Q: What does rev-vdW-DF2 give for the reaction Ru(C2H5)Cp(CO)2* → Ru(CH3CH)Cp(CO)2* + H* on Ru(10-11) (remark: this method missed its lab check)?
A: The activation barrier from the adsorbed reactant is 0.40 eV and the energy of the transition state relative to the gas-phase reactant is -2.96 eV.

Task: estimate the r2SCAN+rVV10//rev-vdW-DF2 result for the reaction MoI3* → MoI2* + I* on Mo(110) (remark: the same calculation in rev-vdW-DF2 missed its lab check; a bond is so stretched that an adsorbate may be little more than its pieces; the barrier may be too low, as DFT didn't follow the whole path).
Answer: activation barrier from the adsorbed reactant 0.17 eV